Calculated properties

compound  symmetry  case  functional  calculated band gap [eV]
GeMgO2  No. 99  at p = 6 GPa  GLLB-SC  2.89